Simulation summary

Q: What does RPBE//rev-vdW-DF2 give for the surface reaction of adsorbed AlH(CH3)2I with adsorbed Cu, giving adsorbed Al(CH3)2I and CuH, on the mixed Al/Cu-terminated (001) face of η2-CuAl with axes ordered b < c < a (remark: this method puts whole depositions too far uphill)?
A: The reaction energy relative to isolated adsorbed species, without coadsorbate interactions is -0.39 eV.

Q: What does rev-vdW-DF2 give for the reaction Rh(EtCp)(chd)* → Rh(chd)* + (EtCp)* on Rh(100) (chd: 1,3-cyclohexadiene) (remark: this method puts whole depositions too far uphill)?
A: The reaction energy relative to isolated adsorbed species, without coadsorbate interactions is -2.87 eV.